Simulation summary

Calculations on C13H11CuN3O5S in P1 with r2SCAN+rVV10 yield a total magnetic moment per atom of 0.00 Bohr magnetons per atom. With DFT (r2SCAN), we obtain for Ba3CaAm2O9 in P-3m1 a total magnetic moment per atom of 0.00 Bohr magnetons per atom. Calculations on RbAg5Cl8 in P-1 with r2SCAN+rVV10 yield a total magnetic moment per atom of 0.00 Bohr magnetons per atom. With DFT (r2SCAN), we obtain for Sc2CoPd in Fm-3m a total magnetic moment per atom of 0.00 Bohr magnetons per atom. With DFT (r2SCAN), we obtain for La2Mn2Ge2N in C2/m a total magnetic moment per atom of 0.00 Bohr magnetons per atom. Calculations on Cu2FeGa in P4/mmm with DFT (r2SCAN) yield a total magnetic moment per atom of 0.00 Bohr magnetons per atom. With DFT (r2SCAN), we obtain for Ti3VZn2 in P4/mmm a total magnetic moment per atom of 0.00 Bohr magnetons per atom. With r2SCAN+rVV10, we obtain for In2PaBr6 in P21/c a total magnetic moment per atom of 0.11 Bohr magnetons per atom.